Computed values

crystal, system, functional, remark, "log10 of the site-normalised net rate (s⁻¹) at 150 °C, parallel reactions not considered", "log10 of the site-normalised net rate (s⁻¹) at 250 °C, parallel reactions not considered", "log10 of the site-normalised net rate (s⁻¹) at 350 °C, parallel reactions not considered", "log10 of the site-normalised net rate (s⁻¹) at 450 °C, parallel reactions not considered"
amorphous HfO2 film surface with an areal OH density of 6.7/nm², "reaction C6H15OSi* + H2O → C6H16OSi + OH* at a full inhibitor layer of butyl(dimethylamino)dimethylsilane (bound by SiMe2(nBu)(NMe2) + H* → SiC6H15* + C2H7N; 2.5 per nm²), 1.19 nm² cell, gas at 10 Pa", transition-state theory on optB88-vdW//r2SCAN+rVV10, r2SCAN+rVV10 missed its lab check on layers' densities and losses; crowded by its periodic images; one patch of a glass that a learned potential made; other bonds change too; the loss may only thin the layer, -2.1, -0.2, 1.1, 2.0